DFT results

According to PBE, a (001) film of PdAg2 (about 9 Å thick ({110} on the underlying cubic axes), with Cu for the outermost Ag) has an average nearest-neighbor distance ⟨dNN⟩ of 2.592 Å, a vertical distance between the top and bottom atoms of 6.497 Å and a first-neighbor distance from a substitutional site to the film's host atoms of 2.554 Å. At the LDA level, the (11-20) surface of MnFePt (P3m1) (3.9 Å film) (remark: doubtful) shows an average nearest-neighbor distance ⟨dNN⟩ of 2.296 Å, a film thickness measured between the outermost atomic centers of 2.685 Å and a shortest interatomic distance d_min of 2.076 Å. According to PBE, the (100) surface of LiFeP (P4/nmm) (5.5 Å film) (remark: doubtful) has an average nearest-neighbor distance ⟨dNN⟩ of 2.307 Å, a film thickness measured between the outermost atomic centers of 3.748 Å and a shortest interatomic distance d_min of 2.143 Å. At the r²SCAN+D3(BJ) level, a freestanding sheet of 2H-NbS₂ (thickness 1 layer) shows an average nearest-neighbor distance ⟨dNN⟩ of 2.476 Å, a vertical distance between the top and bottom atoms of 3.106 Å and a lattice parameter a of 3.340 Å. According to PBEsol, Al₂Mg(10-11) (P-3m1) (thickness t = 7.6 Å) has an average nearest-neighbor distance ⟨dNN⟩ of 2.834 Å, a film thickness measured between the outermost atomic centers of 7.487 Å and a shortest interatomic distance d_min of 2.737 Å. At the PBE level, L21 Cu₂InLu(110) (thickness t = 9.3 Å) shows an average nearest-neighbor distance ⟨dNN⟩ of 2.801 Å, a film thickness measured between the outermost atomic centers of 7.274 Å and a shortest interatomic distance d_min of 2.773 Å. According to r²SCAN+D3(BJ), a freestanding sheet of Pt₂SSe₃ (P2/m) (thickness 1 layer) has an average nearest-neighbor distance ⟨dNN⟩ of 2.455 Å, a vertical distance between the top and bottom atoms of 2.822 Å, a lattice parameter a of 3.644 Å and a lattice constant b of 12.62 Å. At the PBE level, the (11-20) surface of Pb3C2Ge (P3m1) (4.0 Å film) shows an average nearest-neighbor distance ⟨dNN⟩ of 2.312 Å, a film thickness measured between the outermost atomic centers of 3.365 Å and a shortest interatomic distance d_min of 2.201 Å. According to PBE+D3(BJ), a freestanding sheet of BiSbTe₃ (R3m) (2 layers thick) has an average nearest-neighbor distance ⟨dNN⟩ of 3.051 Å, a vertical distance between the top and bottom atoms of 17.54 Å and a mean spacing of neighbouring layers of 10.08 Å. According to PBE, GeNbNi₂(100) (Pmmn) (thickness t = 4.0 Å) has an average nearest-neighbor distance ⟨dNN⟩ of 2.440 Å, a film thickness measured between the outermost atomic centers of 2.335 Å and a shortest interatomic distance d_min of 2.435 Å. At the PBEsol level, Ca₂ClSb(11-20) (P3m1) (thickness t = 9.2 Å) shows an average nearest-neighbor distance ⟨dNN⟩ of 2.810 Å, a film thickness measured between the outermost atomic centers of 7.277 Å and a shortest interatomic distance d_min of 2.675 Å. According to r2SCAN, ferroelectric NNaO₂(100) (thickness t = 3.5 Å) has an average nearest-neighbor distance ⟨dNN⟩ of 1.520 Å, a film thickness measured between the outermost atomic centers of 1.909 Å and a shortest interatomic distance d_min of 1.264 Å. At the PBEsol level, GaInNSb(11-20) (P3m1) (thickness t = 5.8 Å) shows an average nearest-neighbor distance ⟨dNN⟩ of 2.129 Å, a film thickness measured between the outermost atomic centers of 4.897 Å and a shortest interatomic distance d_min of 1.853 Å. At the PBEsol level, Ag₂CoCu(110) (P4mm) (thickness t = 7.7 Å) shows an average nearest-neighbor distance ⟨dNN⟩ of 2.482 Å, a film thickness measured between the outermost atomic centers of 6.136 Å and a shortest interatomic distance d_min of 2.315 Å. At the PBE level, LiNaSe(110) (F-43m) (thickness t = 18.4 Å) (remark: doubtful: the cells may differ in a second way, such as a distortion that only some of them made, so their differences needn't come from the stated change) shows an average nearest-neighbor distance ⟨dNN⟩ of 2.650 Å, a film thickness measured between the outermost atomic centers of 17.82 Å and a shortest interatomic distance d_min of 2.537 Å. According to PBE, cubic HgTe(110) (F-43m) (thickness t = 7.1 Å) has an average nearest-neighbor distance ⟨dNN⟩ of 2.828 Å, a film thickness measured between the outermost atomic centers of 5.060 Å and a shortest interatomic distance d_min of 2.817 Å. According to r2SCAN, LaOs₂Si₂(100) (I4/mmm) (thickness t = 6.3 Å) has an average nearest-neighbor distance ⟨dNN⟩ of 2.543 Å, a film thickness measured between the outermost atomic centers of 4.409 Å and a shortest interatomic distance d_min of 2.340 Å. According to r2SCAN, HfS₄Sn(110) (Imma) (thickness t = 10.4 Å) has an average nearest-neighbor distance ⟨dNN⟩ of 2.447 Å, a film thickness measured between the outermost atomic centers of 8.588 Å and a shortest interatomic distance d_min of 2.389 Å. At the PBE level, C40 Si₂Ta(0001) (P6₄22) (thickness t = 11.0 Å) shows an average nearest-neighbor distance ⟨dNN⟩ of 2.598 Å, a film thickness measured between the outermost atomic centers of 9.009 Å and a shortest interatomic distance d_min of 2.541 Å. According to PBEsol, the (010) surface of Ge2SSe (Cm) (3.8 Å film) has an average nearest-neighbor distance ⟨dNN⟩ of 2.476 Å, a film thickness measured between the outermost atomic centers of 1.785 Å and a shortest interatomic distance d_min of 2.431 Å. According to PBEsol, a (111)-oriented film of Fe₃Pt (thickness ≈ 8 Å, Au substituted for the outermost Pt) has an average nearest-neighbor distance ⟨dNN⟩ of 2.548 Å, a vertical distance between the top and bottom atoms of 6.625 Å and a first-neighbor distance from a substitutional site to the film's host atoms of 2.605 Å. At the PBEsol level, the (11-20) surface of ZrRuN2 (R-3m) (9.9 Å film) shows an average nearest-neighbor distance ⟨dNN⟩ of 2.112 Å, a film thickness measured between the outermost atomic centers of 8.187 Å and a shortest interatomic distance d_min of 2.063 Å. According to PBE, the (001) surface of CdO (Fm-3m) (11.9 Å film) has an average nearest-neighbor distance ⟨dNN⟩ of 2.385 Å, a film thickness measured between the outermost atomic centers of 9.569 Å and a shortest interatomic distance d_min of 2.380 Å. At the PBEsol level, the (100) surface of PdNiSi2 (P21) (4.5 Å film) shows an average nearest-neighbor distance ⟨dNN⟩ of 2.374 Å, a film thickness measured between the outermost atomic centers of 2.632 Å and a shortest interatomic distance d_min of 2.324 Å. At the PBE level, the (001) surface of FeSi-type RuSi (P213) (21.3 Å film) shows an average nearest-neighbor distance ⟨dNN⟩ of 2.397 Å, a film thickness measured between the outermost atomic centers of 19.63 Å and a shortest interatomic distance d_min of 2.382 Å. At the PBE level, a (110)-oriented film of CoHfSi (approximately 8 Å thick, indexed in the ordered unit cell, with Pt on the outermost Co sites) shows an average nearest-neighbor distance ⟨dNN⟩ of 2.421 Å, a vertical distance between the top and bottom atoms of 6.290 Å and a first-neighbor distance from a substitutional site to the film's host atoms of 2.449 Å. At the PBEsol level, CoFe₄(100) (C2/m) (thickness t = 10.4 Å) (remark: doubtful) shows an average nearest-neighbor distance ⟨dNN⟩ of 2.355 Å, a film thickness measured between the outermost atomic centers of 9.526 Å and a shortest interatomic distance d_min of 2.311 Å. According to PBEsol, the (111) surface of Mo (Im-3m) (5.4 Å film) has an average nearest-neighbor distance ⟨dNN⟩ of 2.508 Å, a film thickness measured between the outermost atomic centers of 3.937 Å and a shortest interatomic distance d_min of 2.483 Å. At the PBEsol level, AlGaN₄Sc₂(11-20) (P3m1) (thickness t = 6.6 Å) shows an average nearest-neighbor distance ⟨dNN⟩ of 1.920 Å, a film thickness measured between the outermost atomic centers of 5.277 Å and a shortest interatomic distance d_min of 1.810 Å. According to PBEsol, the (10-10) surface of hcp Al (P63/mmc) (14.8 Å film) has an average nearest-neighbor distance ⟨dNN⟩ of 2.826 Å, a film thickness measured between the outermost atomic centers of 13.08 Å and a shortest interatomic distance d_min of 2.807 Å. According to PBEsol, C₄Mg₃Ru(100) (Immm) (thickness t = 3.4 Å) has an average nearest-neighbor distance ⟨dNN⟩ of 1.764 Å, a film thickness measured between the outermost atomic centers of 3.394 Å and a shortest interatomic distance d_min of 1.315 Å. According to PBEsol, Al₂InN₅Sc₂(100) (C2/m) (thickness t = 8.8 Å) has an average nearest-neighbor distance ⟨dNN⟩ of 2.009 Å, a film thickness measured between the outermost atomic centers of 7.701 Å and a shortest interatomic distance d_min of 1.864 Å.